AgSnSeS (space group P4mm) by r²SCAN+rVV10 → ε′(633 nm) 3.1, imaginary part of the dielectric function at 633 nm 2.4
Sr3Au2Ga9 (space group Immm) by DFT-r2SCAN → ΔHf -0.48 eV per atom
Mg6GaGe2 (space group Immm) by DFT-r2SCAN → abs. cross section per particle volume (small sphere in water, 400–700 nm) 3.6 μm²/μm³, abs. cross section per particle volume (small sphere in water, 700–1350 nm) 8.3 μm²/μm³
LaVSi3 (space group P63/mmc) by DFT-r2SCAN → shortest Si–Si bond length 2.43 angstrom, NN V–Si separation 2.55 angstrom, NN La–Si separation 3.07 angstrom
Sr2Pd2In3 (space group C2/m) by DFT-r2SCAN → elastic tensor component C11 70.8 GPa, elastic tensor component C12 40.3 GPa, elastic tensor component C13 30.4 GPa, elastic tensor component C22 96.9 GPa, elastic tensor component C23 56.3 GPa, elastic tensor component C33 98.4 GPa
Co2As2O7 (space group Cm) by r²SCAN+U → elastic tensor component C44 65.2 GPa, elastic tensor component C55 47.1 GPa, elastic tensor component C66 28.1 GPa, elastic tensor component C15 23.3 GPa, elastic tensor component C25 16.6 GPa, elastic tensor component C35 7.5 GPa
Ba2In2Si3O10S (space group Pca21) by DFT-r2SCAN → elastic tensor component C44 44.0 GPa, elastic tensor component C55 54.1 GPa, elastic tensor component C66 43.0 GPa
PI3 (space group P63) by r²SCAN+rVV10 → average Bader volume of P 20.6 Å³, average Bader volume of I 45.7 Å³
InIrS (space group Pmn21) by DFT-r2SCAN → hole eff. mass (c direction) 0.59 m_e, hole eff. mass (b direction) 0.68 m_e, hole effective mass along a 5.6 m_e
Sc2Ni15Ir2 (space group R-3m), 193Ir nuclear gamma resonance (NGR) spectrum by DFT-r2SCAN → iridium isomer shift referenced to metallic iridium 0.84 mm/s
CsTl4Cl5 (space group Immm) by r²SCAN+rVV10 → average Bader volume of Cs 37.6 Å³, average Bader volume of Tl 32.9 Å³, average Bader volume of Cl 33.7 Å³
HfMnRu2 (space group P4/mmm) by DFT-r2SCAN → interband imaginary permittivity ε″ at 3 eV 20, interband imaginary permittivity ε″ at 5 eV 14